## Au₃BiSn₂ (100) (No. 11), 14.4 Å thick layer
GGA-PBEsol results
surface energy σ: 0.50 J m-2

## AlGa₃P₄ (No. 24), neutral Ga antisite on the Al site (Ga_Al), 32-atom cell, chemical potentials of the pure elements
PBEsol+D3(BJ) results
remark: doubtful: it includes the strain energy of another functional's geometry
energy of formation: 0.27 eV

## Hf₆NiTe₂ (No. 157), neutral vacancy on the Hf sublattice (V_Hf) (11-fold site), 27-atom cell, chemical potentials of the pure elements
HSE results
remark: doubtful: it includes the strain energy of another functional's geometry
energy of formation: 1.44 eV

## AlGa₅P₆Si₆ (No. 8)
r²SCAN+D4 results
E_f: -0.34 eV/atom